* amorphous Ga-Zn-O with Ga:Zn = 5:1, Ga atom (bonded to 5 O at 1.83 to 2.18 Å), no defects, quench #4: DFT-r2SCAN (remark: such values missed their lab check; a learned potential made the glass) quadrupole coupling C_Q of ⁷¹Ga -10.7 MHz, field-gradient asymmetry η 0.87
* amorphous In-Ga-O with In:Ga = 2:1, Ga atom (with a share of the trapped electrons; neighbours O at 1.90, 1.97 and 1.97 Å; nearest metal In at 3.06 Å; 1.5 Å from the defect) at an O vacancy (charge 0; the missing O was bonded to 2 In and 1 Ga; nearest metals Ga at 1.5 Å, In at 1.9 Å, In at 2.4 Å, In at 3.2 Å and Ga at 3.3 Å): LAK on r²SCAN geometries (remark: such values missed their lab check; a learned potential made the glass) quadrupole coupling C_Q of ⁷¹Ga 28.0 MHz, field-gradient asymmetry η 0.14
* amorphous In-Ga oxide (In:Ga = 1:5), Ga atom (bonded to 4 O at 1.85 to 1.89 Å) (the 3rd highest in coupling of 3 such), defect-free, quenched sample 7: HSE06 on r²SCAN geometries (remark: such values missed their lab check; a learned potential made the glass) quadrupole coupling C_Q of ⁷¹Ga 10.1 MHz
* amorphous Ga₂O₃, Ga atom (bonded to 5 O at 1.88 to 2.01 Å), no defects, quench #8: DFT-r2SCAN (remark: such values missed their lab check; a learned potential made the glass; the sign means little, as η is near 1) quadrupole coupling C_Q of ⁷¹Ga -18.1 MHz, field-gradient asymmetry η 0.98
* amorphous multicomponent oxide with In, Ga and Zn cations in a mole ratio of 2:3:1, Ga atom (bonded to 5 O; 3.27 Å from the defect) at interstitial H (charge -1; as H on metal; nearest metals Ga at 1.9 Å, In at 1.9 Å, Ga at 3.0 Å, Ga at 3.2 Å and Ga at 3.3 Å): DFT-r2SCAN (remark: such values missed their lab check; a learned potential made the glass; usually not the lowest form at this charge) quadrupole coupling C_Q of ⁷¹Ga 8.8 MHz, field-gradient asymmetry η 0.43
* amorphous multicomponent oxide with In, Ga and Zn cations in a mole ratio of 1:4:1, Ga atom (bonded to 4 O; 1.83 Å from the defect) at an O vacancy with one H 2.5 Å away (charge +1; as H on metal; the missing O was bonded to 3 Ga; the metals nearest to the vacant site are Ga at 1.8 Å, Ga at 2.2 Å, Ga at 2.3 Å, Zn at 2.8 Å and Ga at 3.1 Å): LAK on r²SCAN geometries (remark: such values missed their lab check; a learned potential made the glass) quadrupole coupling C_Q of ⁷¹Ga 17.2 MHz
* amorphous multicomponent oxide with In, Ga and Zn cations in a mole ratio of 1:3:2, Ga atom (bonded to 4 O at 1.82 to 1.86 Å) (the 2nd highest in coupling of 3 such), no defects, quench #8: DFT-r2SCAN (remark: such values missed their lab check; a learned potential made the glass; the sign means little, as η is near 1) quadrupole coupling C_Q of ⁷¹Ga 13.4 MHz, field-gradient asymmetry η 0.90
* amorphous Ga-Zn-O with Ga:Zn = 2:1, Ga atom (with a share of the trapped electrons; neighbours O at 1.87, 1.89 and 1.92 Å; nearest metal Zn at 2.31 Å; 4.15 Å from the defect) at interstitial H (charge -1; as a hydroxyl; nearest metals Zn at 2.2 Å, Zn at 2.5 Å, Ga at 2.5 Å, Ga at 2.7 Å and Ga at 2.7 Å): DFT-r2SCAN (remark: such values missed their lab check; a learned potential made the glass; the structure isn't a minimum in HSE06; metals trap two of the electrons; includes a lasting rearrangement of the glass) quadrupole coupling C_Q of ⁷¹Ga -33.2 MHz, field-gradient asymmetry η 0.19
* amorphous Ga-Zn oxide (Ga:Zn = 1:1), Ga atom (bonded to 4 O at 1.84 to 1.89 Å), defect-free, quenched sample 3: HSE06 on r²SCAN geometries (remark: such values missed their lab check; a learned potential made the glass) quadrupole coupling C_Q of ⁷¹Ga 11.1 MHz
* amorphous In-Ga-O with In:Ga = 1:2, Ga atom (neighbours O at 1.86, 1.91, 1.98, 2.00 and 2.14 Å; nearest metal Ga at 2.81 Å; 3.72 Å from the defect) at an O vacancy (charge +2; the missing O was bonded to 1 In and 2 Ga; nearest metals Ga at 1.8 Å, In at 2.1 Å, Ga at 2.6 Å, Ga at 3.2 Å and In at 3.3 Å): DFT-r2SCAN (remark: such values missed their lab check; a learned potential made the glass; includes a lasting rearrangement of the glass) quadrupole coupling C_Q of ⁷¹Ga 13.2 MHz, field-gradient asymmetry η 0.49
* amorphous In-Ga-Zn oxide (In:Ga:Zn = 1:2:1), Ga atom (bonded to 5 O; 3.90 Å from the defect) at an O vacancy (charge +2; the missing O was bonded to 1 In and 3 Ga; nearest metals In at 2.0 Å, Ga at 2.3 Å, Ga at 2.3 Å, Ga at 2.6 Å and Ga at 3.4 Å): LAK on r²SCAN geometries (remark: such values missed their lab check; a learned potential made the glass; includes a lasting rearrangement of the glass) quadrupole coupling C_Q of ⁷¹Ga 12.4 MHz
* amorphous multicomponent oxide with In, Ga and Zn cations in a mole ratio of 2:1:1, Ga atom (bonded to 5 O; 2.50 Å from the defect) at interstitial H (charge +1; as a hydroxyl; nearest metals In at 2.5 Å, In at 2.5 Å, Ga at 2.5 Å, Ga at 2.5 Å and In at 2.9 Å): LAK on r²SCAN geometries (remark: such values missed their lab check; a learned potential made the glass) quadrupole coupling C_Q of ⁷¹Ga -19.3 MHz
* amorphous multicomponent oxide with In, Ga and Zn cations in a mole ratio of 1:1:2, Ga atom (bonded to 4 O; 3.55 Å from the defect) at an O vacancy (charge 0; the missing O was bonded to 1 Ga and 2 Zn; nearest metals Zn at 1.6 Å, Ga at 1.6 Å, Zn at 2.1 Å, Zn at 3.3 Å and Ga at 3.3 Å): HSE06 on r²SCAN geometries (remark: such values missed their lab check; a learned potential made the glass; includes a lasting rearrangement of the glass) quadrupole coupling C_Q of ⁷¹Ga -20.9 MHz
* amorphous multicomponent oxide with In, Ga and Zn cations in a mole ratio of 2:1:3, Ga atom (bonded to 4 O at 1.81 to 1.86 Å), no defects, quench #5: DFT-r2SCAN (remark: such values missed their lab check; a learned potential made the glass) quadrupole coupling C_Q of ⁷¹Ga 18.5 MHz, field-gradient asymmetry η 0.38
* amorphous Ga-Zn-O with Ga:Zn = 1:2, Ga atom (bonded to 4 O; 3.88 Å from the defect) at interstitial H (charge -1; as a hydroxyl; nearest metals Ga at 2.3 Å, Ga at 2.5 Å, Ga at 2.5 Å, Zn at 3.0 Å and Zn at 3.5 Å): LAK on r²SCAN geometries (remark: such values missed their lab check; a learned potential made the glass; metals trap two of the electrons, and in HSE06 such forms are almost never as stable as charge +1) quadrupole coupling C_Q of ⁷¹Ga 14.9 MHz